crystal; space group; case; method; median free path of the heat carriers [nm]; median heat-carrier speed [km s⁻¹]; median phonon lifetime (heat-carrying modes) [ps]
NiInF6; P-1, no. 2; at 600 K; r2SCAN+U; 11; 2.9; 3.5
MgIn2N2; R-3m, no. 166; at 600 K; DFT-r2SCAN; 15; 2.8; 4.9
ordered CdSn0.5Si0.5P2; I-4, no. 82; at 600 K; DFT-r2SCAN; 170; 2.6; 54
AuAsO4; C2/c, no. 15; at 600 K; DFT-r2SCAN; 20; 2.3; 8.5
Ba3Al2S6; C2/c, no. 15; at 300 K; r2SCAN+rVV10; 19; 2.0; 8.5
Na2CaVO(PO4)2; Pnma; at 300 K; r2SCAN+U; 14; 3.6; 3.7
Ir2S3 (iridium sesquisulfide); R-3c, no. 167; at 300 K; DFT-r2SCAN; 140; 2.7; 50
Tm2CuB4O10; P21/c, no. 14; at 300 K; DFT-r2SCAN; 74; 3.5; 23
SrGaPO; P63mc; at 300 K; DFT-r2SCAN; 37; 2.7; 15
AgBO2 (silver metaborate); I-42d, no. 122; at 300 K; DFT-r2SCAN; 23; 3.3; 12
Zn2PN3; Cmc21, no. 36; at 300 K; DFT-r2SCAN; 340; 4.0; 64
Sc2Te3 (scandium(III) telluride); Immm, no. 71; at 600 K; r2SCAN+rVV10; 12; 2.0; 7.8
CaMn2SnO6; R3, no. 146; at 600 K; r2SCAN+U; 20; 3.4; 4.9
MgMnSiO4 (magnesium manganese silicate); Pnma, no. 62; at 300 K; r2SCAN+U; 21; 3.7; 5.9
BaMnAsO6; P312; at 300 K; r2SCAN+U; 18; 2.7; 7.7
TlCuAsO4; C2/c; at 600 K; DFT-r2SCAN; 1.3; 1.4; 1.4
SrPtIrO6; P312; at 300 K; DFT-r2SCAN; 31; 2.3; 14
CuFeAsO6; C2/c, no. 15; at 600 K; r2SCAN+U; 14; 3.6; 3.5
CuPdP2O7; C2/c; at 300 K; DFT-r2SCAN; 41; 2.9; 13
AgPtF6; P-1, no. 2; at 300 K; DFT-r2SCAN; 8.9; 1.7; 5.2
ZrP2S7; Fddd; at 300 K; r2SCAN+rVV10; 49; 2.1; 19
CaMg2F6; C2/m, no. 12; at 300 K; DFT-r2SCAN; 18; 3.1; 5.1
Ca2Si; Fm-3m; at 600 K; DFT-r2SCAN; 17; 3.8; 4.2
Cu2ZnSnSe2S2; Fmm2, no. 42; at 300 K; DFT-r2SCAN; 200; 2.3; 79